Task: estimate the DFT (r2SCAN) result for a neutral missing scandium atom in YSc4 (space group C2/m) (30 atoms per supercell).
Answer: density of states N(E) averaged over approximately EF ± 0.4 eV 1.726 states/eV per atom

Task: estimate the DFT (PBEsol) result for Y8Sb3Te4 (space group C2/m).
Answer: density of states N(E) averaged over approximately EF ± 0.4 eV 0.466 states/eV per atom

Task: estimate the DFT (r2SCAN) result for Y3RhGe3 (space group P-1).
Answer: density of states N(E) averaged over approximately EF ± 0.4 eV 0.509 states/eV per atom

Task: estimate the r2SCAN+SOC result for gold-site palladium in LaAu2Ge2 (space group I4/mmm) (substituted fraction x = 1/10).
Answer: density of states N(E) averaged over approximately EF ± 0.4 eV 0.299 states/eV per atom

Q: What does DFT (PBEsol) give for In6AsSb5 (space group P4mm) (remark: doubtful)?
A: The density of states N(E) averaged over approximately EF ± 0.4 eV is 0.361 states/eV per atom.

Task: estimate the DFT (PBEsol) result for carbon-site nitrogen in Nb4AuSiC2 (space group P-6m2) (substituted fraction x = 1/8).
Answer: density of states N(E) averaged over approximately EF ± 0.4 eV 0.499 states/eV per atom

Task: estimate the hybrid DFT (HSE06) result for a neutral missing yttrium atom (next to 3 As, 2 P and 1 S) in Y8As4P3S (space group R-3m) (32 atoms per supercell).
Answer: density of states N(E) averaged over approximately EF ± 0.4 eV 0.169 states/eV per atom

Q: What does DFT (PBEsol) give for F substituting for O (4-fold site) in IrNi2AgO6 (space group R3) (1 in 24) (remark: doubtful)?
A: The density of states N(E) averaged over approximately EF ± 0.4 eV is 0.691 states/eV per atom, the spin polarization near the Fermi level is -12.12 %, the net μ_spin per cell is 4.1 Bohr magnetons and the highest spin magnetic moment among all atomic sites is 1.165 Bohr magnetons.

Task: estimate the DFT (r2SCAN) result for Co5RuNi6Cu3 (space group P31m).
Answer: density of states N(E) averaged over approximately EF ± 0.4 eV 0.793 states/eV per atom, spin polarization near the Fermi level -46.51 % and highest spin magnetic moment among all atomic sites 1.867 Bohr magnetons

Task: estimate the PBEsol+U result for scandium-site zirconium in Sc2Co3Ga (space group R-3m) (substituted fraction x = 1/8).
Answer: density of states N(E) averaged over approximately EF ± 0.4 eV 1.222 states/eV per atom

Q: What does optB88-vdW give for ZrTa2SiC4 (space group P3m1)?
A: The density of states N(E) averaged over approximately EF ± 0.4 eV is 0.447 states/eV per atom.

Task: estimate the vdW-DF-cx result for nitrogen-site fluorine (next to 3 Ta and 3 V) in TaNbV2N4 (space group P-6m2) (substituted fraction x = 1/16).
Answer: density of states N(E) averaged over approximately EF ± 0.4 eV 0.416 states/eV per atom, spin polarization near the Fermi level 14.11 %, net μ_spin per cell 1.559 Bohr magnetons and highest spin magnetic moment among all atomic sites 0.587 Bohr magnetons

Task: estimate the DFT (r2SCAN) result for Co2Pt3Ni (space group P1).
Answer: density of states N(E) averaged over approximately EF ± 0.4 eV 0.818 states/eV per atom, spin polarization near the Fermi level -59.13 % and highest spin magnetic moment among all atomic sites 2.145 Bohr magnetons

Task: estimate the DFT (r2SCAN) result for BaCuZnAl (space group R3m).
Answer: density of states N(E) averaged over approximately EF ± 0.4 eV 0.521 states/eV per atom

Task: estimate the DFT (r2SCAN) result for a neutral Zn vacancy (site 2 of 4) in IrCuZn6 (space group Pmm2) (32-atom cell).
Answer: density of states N(E) averaged over approximately EF ± 0.4 eV 0.290 states/eV per atom

Task: estimate the DFT (PBEsol) result for NbW2Mo8 (space group C2/m).
Answer: density of states N(E) averaged over approximately EF ± 0.4 eV 0.567 states/eV per atom, G_VRH 131.1 GPa, Young's modulus (Voigt–Reuss–Hill average) 340.2 GPa, Poisson's ratio (Voigt–Reuss–Hill average) 0.297, longitudinal sound velocity vl (polycrystalline) 6.178 km/s and polycrystalline shear wave velocity 3.317 km/s

Q: What does DFT (LDA) give for Ti substituting for Zr in Zr2Pd9Zn (space group P4/mmm) (1 in 4)?
A: The density of states N(E) averaged over approximately EF ± 0.4 eV is 0.526 states/eV per atom.

Task: estimate the hybrid DFT (HSE06) result for indium-site tin (site 2 of 2) in BaIrIn2 (space group R3m) (substituted fraction x = 1/16).
Answer: density of states N(E) averaged over approximately EF ± 0.4 eV 0.424 states/eV per atom

Q: What does BEEF-vdW give for Sc substituting for Y in Y2ZrN3 (space group I4/mmm) (1 in 10)?
A: The density of states N(E) averaged over approximately EF ± 0.4 eV is 0.194 states/eV per atom.

Task: estimate the r2SCAN+SOC result for neutral antisite molybdenum on the tungsten sublattice in WMo2Ru3 (space group P-6m2) (54 atoms per supercell).
Answer: density of states N(E) averaged over approximately EF ± 0.4 eV 0.864 states/eV per atom

Q: What does AM05 give for hafnium-site titanium in Hf2Zn (space group I4/mmm) (substituted fraction x = 1/18)?
A: The density of states N(E) averaged over approximately EF ± 0.4 eV is 0.746 states/eV per atom.

Q: What does r2SCAN+D3(BJ)-ATM+SOC give for neutral antisite iridium on the molybdenum sublattice (next to 4 Ir and 10 Mo) in Mo12Ir2PtAl (space group Pmm2) (32 atoms per supercell)?
A: The density of states N(E) averaged over approximately EF ± 0.4 eV is 0.761 states/eV per atom.

Q: What does hybrid DFT (HSE06) give for neutral antisite niobium on the scandium sublattice in Sc3NbO (space group Pm-3m) (40 atoms per supercell)?
A: The density of states N(E) averaged over approximately EF ± 0.4 eV is 0.777 states/eV per atom.

Task: estimate the DFT (PBEsol) result for rhodium-site silicon in L12 VRh3 (substituted fraction x = 1/24).
Answer: density of states N(E) averaged over approximately EF ± 0.4 eV 0.775 states/eV per atom

Q: What does AM05 give for MnCo2Al3 (space group P4/mmm)?
A: The density of states N(E) averaged over approximately EF ± 0.4 eV is 0.551 states/eV per atom, the spin polarization near the Fermi level is -22.42 % and the highest spin magnetic moment among all atomic sites is 1.941 Bohr magnetons.

Q: What does HISS give for Ta4Nb2Si2C7P (space group Pm) (close pair)?
A: The density of states N(E) averaged over approximately EF ± 0.4 eV is 0.174 states/eV per atom.

Task: estimate the DFT (PBEsol) result for copper-site lithium in TiPt2Cu (space group P4/mmm) (substituted fraction x = 1/8).
Answer: density of states N(E) averaged over approximately EF ± 0.4 eV 0.472 states/eV per atom

Q: What does DFT (LDA) give for Ta substituting for Sc in Sc2RhGa8 (space group Cmmm) (1 in 6)?
A: The density of states N(E) averaged over approximately EF ± 0.4 eV is 0.339 states/eV per atom.

Q: What does mBEEF give for Co3RuCu2Al6 (space group I4mm) (remark: doubtful: the average over energy may be far from the value at the Fermi level itself, and can even change the other way)?
A: The density of states N(E) averaged over approximately EF ± 0.4 eV is 0.332 states/eV per atom.

Task: estimate the DFT (r2SCAN) result for iridium-site lead in tetragonal VIr (substituted fraction x = 1/16).
Answer: density of states N(E) averaged over approximately EF ± 0.4 eV 0.869 states/eV per atom

Task: estimate the DFT (r2SCAN) result for zirconium-site vanadium (site 1 of 3) in HfZr2Co3 (space group P-3m1) (substituted fraction x = 1/12).
Answer: density of states N(E) averaged over approximately EF ± 0.4 eV 0.500 states/eV per atom, spin polarization near the Fermi level 58.75 %, net μ_spin per cell 18.88 Bohr magnetons and highest spin magnetic moment among all atomic sites 1.830 Bohr magnetons

Q: What does hybrid DFT (HSE06) give for Cr2Mn3Al (space group P4/mmm)?
A: The density of states N(E) averaged over approximately EF ± 0.4 eV is 0.260 states/eV per atom.